Computed values

monoclinic CsCdInBr2Cl4 (space group C2), at the lattice parameters of CsZnInBr2Cl4 | HSE06+BSE | binding energy of the first direct exciton: 1.270 eV | photon energy of the first optically allowed exciton resonance: 3.613 eV | n at 589 nm including e–h interaction: 1.910
triclinic KB3S5 (space group P1), uniaxial strain ∥ [010]: +1.2% | G0W0+BSE | binding energy of the first direct exciton: 1.013 eV | photon energy of the first optically allowed exciton resonance: 3.749 eV | n at 589 nm including e–h interaction: 2.097
perovskite potassium zinc trifluoride | G0W0+BSE | binding energy of the first direct exciton: 1.273 eV | photon energy of the first optically allowed exciton resonance: 8.645 eV | n at 589 nm including e–h interaction: 1.503; vs experiment: refractive index = 1.53 (at 589 nm)
NaInSnF6 (space group P312) | HSE06+BSE | binding energy of the first direct exciton: 0.985 eV | photon energy of the first optically allowed exciton resonance: 3.244 eV | n at 589 nm including e–h interaction: 1.852